Simulation summary

Ge5Sn3 (P3m1), -1% biaxial strain in the (11-20) plane; DFT-PBE; out-of-plane strain normal to (11-20): 0.596 %
In₂GaAlO₆ (No. 146), +0.75% isotropic strain within the (11-20) plane; DFT-PBEsol; out-of-plane strain normal to (11-20): -0.552 %
GeSi₂C₃ (No. 186), -1.6% isotropic strain within the (11-20) plane; DFT-PBE; out-of-plane strain normal to (11-20): 0.598 %
Pb₂HfTiO₆ (No. 160), +1.5% isotropic strain within the (11-20) plane; DFT-PBEsol; out-of-plane strain normal to (11-20): -1.123 %
wurtzite MgTe (P63mc), +1.6% biaxial strain in the (11-20) plane; DFT-PBE; out-of-plane strain normal to (11-20): -1.476 %
ordered Al₀.₅Ga₀.₅N (No. 156), -2% isotropic strain within the (11-20) plane; DFT (r2SCAN); out-of-plane strain normal to (11-20): 1.365 %
ordered AlP₀.₅Sb₀.₅ (No. 160), -1.6% isotropic strain within the (11-20) plane; DFT-PBEsol; out-of-plane strain normal to (11-20): 1.122 %
ilmenite-type MnNiO₃, -0.8% isotropic strain within the (11-20) plane; DFT-PBEsol; out-of-plane strain normal to (11-20): 0.647 %